Calculated properties

formula	symmetry	system	functional	result	expt.
zinc-blende Si₀.₅Ge₀.₅	F4̄3m	1/1 superlattice	LAK	theoretical band gap 1.2 eV	Si0.5Ge0.5 (alloy, amorphous): optical gap 1.45 eV (film, hydrogenated a-Si,Ge:H, about 50 at.% Ge, glow discharge, Tauc plot)
GaZnSb	F4̄3m	-	MACE-MPA-0 (machine-learned potential)	volume per atom 24 Å^3/atom	-
ordered Ba₀.₅Sr₀.₅TiO₃	Pmma	2/2 superlattice	DFT-r2SCAN	average distance between Sr and its 12 nearest neighbours 2.773 angstrom	-
ordered Mg₂Si₀.₅Ge₀.₅	P4/mmm	1/1 superlattice	DFT-HSE06	theoretical band gap 0.4 eV	-
BiSbSeTe₂	-	two-dimensional crystal, bilayer, 180° twist, Te on top of Sb	r2SCAN+D3(BJ)	theoretical band gap 0.7 eV	-
SnPbGe2P2As2	Cm	2 + 2 superlattice	revPBE+D3(BJ)	volume per atom 21 Å^3/atom	-
ordered Al₀.₅Ga₀.₅BP₂	P3m1	1/1 superlattice	SCAN	theoretical band gap 0.6 eV	-
ZrSeTe	-	two-dimensional crystal, bilayer, 180° twist, Se on top of Te	DFT-PBEsol	theoretical band gap 0.0 eV	-